Calculated properties

According to DFT (r2SCAN), triclinic AlAs3Ga7N5 (P1) has a unit cell dimension a of 3.460 angstrom, a unit-cell edge length b of 6.001 angstrom and a unit-cell parameter c of 12.06 angstrom.